Within rev-vdW-DF2, *SiH2I → *SiHI + *H on the Ni/Si-terminated NiSi(111) facet (remark: this method missed its lab check) is found to have an activation barrier from the adsorbed reactant of 0.46 eV. the reaction Rh(CH2CHCH2)(CO)* → Rh(CO)* + CH2CHCH2* on Al/Rh-terminated RhAl(110) was studied in rev-vdW-DF2 (remark: this method missed its lab check; close to its periodic image, so may depend on the cell's size), where its activation barrier from the adsorbed reactant equals 1.00 eV. AlHCl2(a) → AlHCl(a) + Cl(a) on the Ir(111) facet was studied in optB88-vdW//rev-vdW-DF2 (remark: the same calculation in rev-vdW-DF2 missed its lab check; a bond is so stretched that an adsorbate may be little more than its pieces), where its activation barrier from the adsorbed reactant equals 0.37 eV. CCHCHCHCCC(a) → CCCHCHCCC(a) + H(a) on the Mo(110) facet was studied in r²SCAN+rVV10//rev-vdW-DF2 (remark: the same calculation in rev-vdW-DF2 missed its lab check; the barrier may be far too high, as the path may not begin at the reactant's lowest pose), where its activation barrier from the adsorbed reactant equals 0.48 eV. CH2C(O)CHCHCHCH(a) → CH2C(O)CHCCHCH(a) + H(a) on the Rh(111) facet was studied in rev-vdW-DF2 (remark: this method missed its lab check), where its activation barrier from the adsorbed reactant equals 0.48 eV. *TiBr4 → *TiBr3 + *Br on the N/Ti-terminated TiN(100) facet was studied in r²SCAN+rVV10//rev-vdW-DF2 (remark: the same calculation in rev-vdW-DF2 missed its lab check), where its activation barrier from the adsorbed reactant equals 1.04 eV and its energy of the transition state relative to the gas-phase reactant equals -3.30 eV. Within optB88-vdW//rev-vdW-DF2, CF3CCHC(CF2)O* → CF2CCHC(CF2)O* + F* on the Al-terminated θ-CuAl2(001) surface (remark: the same calculation in rev-vdW-DF2 missed its lab check; the barrier may be far too high, as the path may not begin at the reactant's lowest pose) is found to have an activation barrier from the adsorbed reactant of 0.53 eV. Within optB88-vdW//rev-vdW-DF2, dissociation of adsorbed SiHOH into SiOH* and H* on Si-terminated Mo5Si3(110) (remark: the same calculation in rev-vdW-DF2 missed its lab check; the barrier may be too low, as DFT didn't follow the whole path) is found to have an activation barrier from the adsorbed reactant of 0.58 eV. Within rev-vdW-DF2, N loss from adsorbed HCN to give CH* and N* on β-Mo2N(001) with Mo/N termination (remark: this method missed its lab check) is found to have an activation barrier from the adsorbed reactant of 1.76 eV and an energy of the transition state relative to the gas-phase reactant of -0.63 eV. Within RPBE//rev-vdW-DF2, the reaction W(C2H5)* → W* + C2H5* on W(110) is found to have an activation barrier from the adsorbed reactant of 0.45 eV. Within r²SCAN+rVV10//rev-vdW-DF2, the reaction CH3C(CH3)O* → CH3CCH3* + O* on Al-terminated γ-TiAl(110) (remark: the same calculation in rev-vdW-DF2 missed its lab check; the slab's lower magnetic state isn't used) is found to have an activation barrier from the adsorbed reactant of 0.23 eV and an energy of the transition state relative to the gas-phase reactant of -1.37 eV. Within rev-vdW-DF2, the surface reaction SiHBr3(a) → SiBr3(a) + H(a) on the Si termination of hexagonal MoSi2(10-11) (remark: this method missed its lab check; DFT didn't follow the whole path) is found to have an activation barrier from the adsorbed reactant of 0.26 eV and an energy of the transition state relative to the gas-phase reactant of -0.25 eV. Within r²SCAN+rVV10//rev-vdW-DF2, the reaction CH3NH* → CH3* + NH* on Al/Co-terminated CoAl(110) (remark: the same calculation in rev-vdW-DF2 missed its lab check; the slab's lower magnetic state isn't used) is found to have an activation barrier from the adsorbed reactant of 1.34 eV. the reaction CH2N* → HCN* + H* on Al-terminated Al3Ti(110) was studied in rev-vdW-DF2 (remark: this method missed its lab check), where its activation barrier from the adsorbed reactant equals 1.15 eV. CH2ICHO(a) → CH2ICH(a) + O(a) on the Ru(0001) facet was studied in rev-vdW-DF2 (remark: this method missed its lab check; further bonds break past the saddle), where its activation barrier from the adsorbed reactant equals 1.53 eV and its energy of the transition state relative to the gas-phase reactant equals -0.62 eV. the reaction NbCp(CO)4* → NbCp(CO)3* + CO* on Si-terminated NbSi2(10-12) was studied in r²SCAN+rVV10//rev-vdW-DF2 (remark: the same calculation in rev-vdW-DF2 missed its lab check), where its activation barrier from the adsorbed reactant equals 0.41 eV and its energy of the transition state relative to the gas-phase reactant equals -1.33 eV.